Simulation summary

Q: What does PBEsol give for ordered AgTa$_{0.5}$Nb$_{0.5}$O$_{3}$ [R3, No. 146]?
A: The volumetric mass density is 8.123 g/cm³, the average nearest-neighbor distance is 2.023 Å, the a is 5.475 Å, the cell parameter along the c axis is 13.83 Å and the average nearest-neighbor distance at the 6-coordinate Ag site is 2.563 Å.

Q: What does PBE give for LiS$_{3}$V [R3c, No. 161]?
A: The volumetric mass density is 2.891 g/cm³, the average nearest-neighbor distance is 2.239 Å, the a is 6.149 Å, the cell parameter along the c axis is 16.22 Å and the average nearest-neighbor distance at the 3-coordinate V site is 2.178 Å.

Task: estimate the PBEsol result for O$_{9}$Ta$_{2}$Te$_{2}$ [Fdd2, No. 43].
Answer: volumetric mass density 7.027 g/cm³, average nearest-neighbor distance 1.893 Å, a 7.031 Å, unit-cell edge length b 28.90 Å, cell parameter along the c axis 7.080 Å and average nearest-neighbor distance at the 5-coordinate Ta site 1.947 Å

Q: What does PBE give for ordered Cd$_{0.75}$Zn$_{0.25}$Te [P3m1, No. 156]?
A: The volumetric mass density is 5.481 g/cm³, the average nearest-neighbor distance is 2.795 Å, the a is 4.593 Å, the cell parameter along the c axis is 15.14 Å and the average nearest-neighbor distance at the 4-coordinate Te site is 2.823 Å.

Q: What does r2SCAN give for YSb [P63/mmc]?
A: The volumetric mass density is 5.674 g/cm³, the average nearest-neighbor distance is 3.137 Å, the a is 4.361 Å, the cell parameter along the c axis is 7.488 Å and the smallest separation between any yttrium atom and another atom is 3.137 Å.
When YSb (Fm-3m) is measured, the density is 5.97 g/cm³ (298 K).

Q: What does PBEsol give for Ca$_{2}$MnO$_{6}$V [P4/mmm, No. 123]?
A: The volumetric mass density is 4.480 g/cm³, the average nearest-neighbor distance is 2.005 Å, the a is 3.758 Å, the cell parameter along the c axis is 7.403 Å and the average nearest-neighbor distance at the 12-coordinate Ca site is 2.645 Å.

Task: estimate the PBE+D3(BJ) result for Li2Ga2Se3Te [P3m1].
Answer: volumetric mass density 4.674 g/cm³, average nearest-neighbor distance 2.516 Å, a 3.931 Å, cell parameter along the c axis 13.75 Å and average nearest-neighbor distance at the 4-coordinate Li site 2.547 Å

Q: What does r2SCAN give for FHg$_{2}$I [I4mm, No. 107]?
A: The volumetric mass density is 7.412 g/cm³, the average nearest-neighbor distance is 2.373 Å, the a is 4.747 Å, the cell parameter along the c axis is 10.88 Å and the average distance from the F site to its first coordination shell is 2.104 Å.

Q: What does PBEsol give for NiTi$_{2}$ [Fd-3m, No. 227] (under uniaxial strain of -1.2% in the [001] direction)?
A: The volumetric mass density is 5.952 g/cm³, the average nearest-neighbor distance is 2.497 Å, the shortest bond length from Ti to its first coordination sphere is 2.434 Å, the longest center-to-vertex distance in the Ti coordination polyhedron is 2.974 Å and the ⟨ε$_{⊥}$⟩ is 0.440 %.

Q: What does PBEsol give for CsF$_{4}$NaNi [I4mm, No. 107]?
A: The volumetric mass density is 4.073 g/cm³, the average nearest-neighbor distance is 2.167 Å, the a is 4.049 Å, the cell parameter along the c axis is 14.46 Å and the average nearest-neighbor distance at the 9-coordinate Cs site is 3.034 Å.

Task: estimate the PBE result for LiInO$_{2}$ (lithium indate) [P4/mmm, No. 123].
Answer: volumetric mass density 6.009 g/cm³, average nearest-neighbor distance 2.027 Å, a 3.804 Å, cell parameter along the c axis 2.937 Å and average nearest-neighbor distance at the 4-coordinate Li site 1.902 Å

Q: What does PBE give for NbN (niobium(III) nitride) [Fm-3m, No. 225]?
A: The volumetric mass density is 8.202 g/cm³, the average nearest-neighbor distance is 2.212 Å, the a is 4.424 Å and the smallest separation between any niobium atom and another atom is 2.212 Å.
Experiment gives NbN (Fm-3m) a density of 8.47 g/cm³ (δ, cubic, B1 (rock-salt), calculated from X-ray lattice constants) and a = 4.42 Å (rock salt).

Q: What does PBE give for B1 aluminium nitride (under 3 GPa)?
A: The volumetric mass density is 4.084 g/cm³, the average nearest-neighbor distance is 2.027 Å and the smallest separation between any aluminum atom and another atom is 2.027 Å.
In experiments on AlN (hexagonal, P63mc) at ambient pressure, the density is 3.25 g/cm³ (293 K).

Q: What does PBE+D3(BJ) give for Pt$_{3}$S$_{6}$TaTe$_{2}$ [P-6m2, No. 187]?
A: The volumetric mass density is 8.698 g/cm³, the average nearest-neighbor distance is 2.518 Å, the a is 3.457 Å, the cell parameter along the c axis is 22.39 Å and the average nearest-neighbor distance at the 6-coordinate Pt site is 2.538 Å.

Q: What does PBE give for ordered Sr$_{0.5}$Ca$_{0.5}$TiO$_{3}$ [I4mm, No. 107]?
A: The volumetric mass density is 4.321 g/cm³, the average nearest-neighbor distance is 2.020 Å, the a is 5.498 Å, the cell parameter along the c axis is 8.123 Å and the average nearest-neighbor distance at the 12-coordinate Ca site is 2.816 Å.

Q: What does PBE give for Al$_{2}$O$_{6}$TiY [I-42m, No. 121]?
A: The volumetric mass density is 4.854 g/cm³, the average nearest-neighbor distance is 1.949 Å, the a is 5.159 Å, the cell parameter along the c axis is 7.370 Å and the average nearest-neighbor distance at the 4-coordinate Ti site is 2.131 Å.